Computed values

* monoclinic WV<sub>3</sub>Si<sub>2</sub>Ge<sub>2</sub> (Pm): SevenNet-0 (machine-learned potential) (remark: doubtful: it relaxed to a cell whose proportions differ from the given one's by over 8%) lowest zone-center optical phonon frequency (negative if imaginary) 69.01 cm-1
* VSnS<sub>4</sub> (vanadium tin sulfide), 2D sheet: vdW-DF-cx (remark: doubtful) magnetization M 0.12 Bohr magnetons per atom